Computed values

Formula, System, Method, Remark, Oxygen-17 quadrupolar coupling C_Q [MHz], Quadrupolar asymmetry parameter ηQ
amorphous In-Ga-Zn-O (In:Ga:Zn = 3:2:1), "O atom (neighbours Ga at 1.90 Å (which has 4 O), Ga at 1.94 Å (3 O), Zn at 2.09 Å (4 O), In at 2.12 Å (6 O); 2.84 Å from the defect) at an O vacancy holding one H (charge -1; as H on metal; the missing O was bonded to 1 In, 1 Ga and 1 Zn; nearest metals In at 1.7 Å, Ga at 1.8 Å, Ga at 2.7 Å, Ga at 3.1 Å and In at 3.7 Å)", LAK on r2SCAN geometries, "such values missed their lab check; a learned potential made the glass; metals trap two of the electrons, and in HSE06 such forms are almost never as stable as charge +1; includes a lasting rearrangement of the glass; the sign means little, as η is near 1", -1.87, 0.94